DFT results

At the PBEsol, from the optical spectrum level, intermetallic Li₃Sn₂ [I4/mmm, tetragonal] (wavelength: 800, thickness: 10) shows a conduction-electron plasma energy of 7.26 eV.

At the r²SCAN, from the optical spectrum level, intermetallic Sc₄NiPt₃ [Im3̄m, cubic] shows a conduction-electron plasma energy of 6.67 eV.

According to r²SCAN, from the optical spectrum, BaPd₂Sb₂ (barium palladium antimonide) [I4/mmm, tetragonal] has a conduction-electron plasma energy of 4.87 eV.

According to r²SCAN, from the optical spectrum, intermetallic LiHfCu₄ [F4̄3m, cubic] has a conduction-electron plasma energy of 4.37 eV.

At the r²SCAN, from the optical spectrum level, intermetallic Ba₂CaHg₂ [I4/mmm, tetragonal] shows a conduction-electron plasma energy of 3.43 eV.

At the r²SCAN, from the optical spectrum level, intermetallic YPd₂Tl [Fm3̄m, cubic] shows a conduction-electron plasma energy of 6.08 eV.

At the r²SCAN, from the optical spectrum level, dihafnium silicide (Hf₂Si) [I4/mcm, tetragonal] shows a conduction-electron plasma energy of 3.61 eV.

According to r²SCAN, from the optical spectrum, intermetallic MgInSn₄ [Pmmm, orthorhombic] has a conduction-electron plasma energy of 8.18 eV.

At the PBEsol, from the optical spectrum level, Zr₃CTe [Cmcm, orthorhombic] (wavelength: 633, thickness: 10) shows a conduction-electron plasma energy of 2.64 eV.

At the r²SCAN+rVV10, from the optical spectrum level, intermetallic BaSn [Pm3̄m, cubic] shows a conduction-electron plasma energy of 5.15 eV.

According to r²SCAN, from the optical spectrum, intermetallic LiMgCd [P3m1, trigonal] has a conduction-electron plasma energy of 6.70 eV.

According to r²SCAN, from the optical spectrum, LiMgPtGe [F-43m] has a conduction-electron plasma energy of 6.44 eV.

At the r²SCAN+rVV10, from the optical spectrum level, NaB2N2 [Pmc21] shows a conduction-electron plasma energy of 3.37 eV.

At the r²SCAN, from the optical spectrum level, Li3Pd2Bi2 [R3m] shows a conduction-electron plasma energy of 6.01 eV.

At the r²SCAN+rVV10, from the optical spectrum level, PbZrCl₂ (lead zirconium chloride) [P3̄m1, trigonal] shows a conduction-electron plasma energy of 3.67 eV.

At the r²SCAN+rVV10, from the optical spectrum level, intermetallic Na₂Li₃Hg₂Bi₅ [I4mm, tetragonal] shows a conduction-electron plasma energy of 6.92 eV.